First-principles data

MnCo₆Al₅ [No. 65] by DFT-r2SCAN => mean Bader basin volume (Mn) 10.5 Å³, mean Bader basin volume (Co) 16.8 Å³, mean Bader basin volume (Al) 5.1 Å³